DFT results

Crystal & Symmetry & Functional & Remark & Mean density of states in a window of roughly ±0.4 eV centred on E$_F$ [states/eV per atom] \\
\hline
TiMoN2 & P-6 & SCAN & doubtful & 0.205 \\